Simulation summary

MgSc2Zn (space group Fm-3m)
functional: HSE06 hybrid DFT
calculated electronic band gap: 0.00 eV